First-principles data

HSE06 predicts that a pair made of P-site C and P-site C in zinc-blende indium phosphide (charge +1, spin 1/2, about Cs symmetry, nucleus: P with 4 In at 2.54 to 2.60 Å, 2.56 Å from the atom with the most spin, mean of 2 alike) (remark: this charge is never the stable one; the isotropic part lacks core polarization) has a ³¹P A-tensor principal component of least magnitude of 55.8 MHz, an intermediate-magnitude principal value of the ³¹P hyperfine tensor of 57.2 MHz and a largest-magnitude principal value of the ³¹P hyperfine tensor of 102 MHz.